DFT (LDA) run on CaMg₂Sb₂ in P-3m1, +2% biaxial strain parallel to (0001) finished: electron effective mass = 0.29 mₑ
hybrid DFT (HSE06) run on FeSi2 in P4/mmm, +1% uniaxial strain along [001] (remark: without LO-TO splitting) finished: top zone-centre optical mode = 562 cm⁻¹